## HfO2 (Pca21), N on O's site, on the O site with 3 Hf neighbours at a mean 2.10 Å, net spin 1 μB at charge +4 and 0 μB at charge +3
DFT-HSE06 results
remark: it has rearranged away from the named sites; one charge is never the lowest (negative U); such values missed their lab check
0 K emission peak width (FWHM) for capture of a CBM electron by the +4 charge state: 0.58 eV

## 3C-CSi (F4̄3m), Mg on the Si site (Mg_Si), spin magnetic moments of 1 and 0 μB in charge states -1 and -2, respectively
DFT-HSE06 results
remark: such values missed their lab check
0 K emission peak width (FWHM) for capture of a VBM hole by the -2 charge state: 0.37 eV